With ωB97M-V//ωB97X-D3(BJ), we obtain for the gas-phase dissociative ionization e⁻ + iBu → iPr⁺ + CH2 + 2 e⁻ (parent molecule: isobutyl radical) (remark: not checked against measurements) a thermochemical threshold energy at 0 K of 11.33 eV.